Calculated properties

Crystal, Space group, System, Theory, E − E_ref in BEEF-vdW (ref: lower-energy structure in the trial report) [meV/atom]
MgGaAlO4, Imma, compare: structure, BEEF-vdW against the same structure relaxed again, 35
N3 Na1 Zr2, "P63/mmc, no. 194", compare: structure, BEEF-vdW against the same structure relaxed again, 8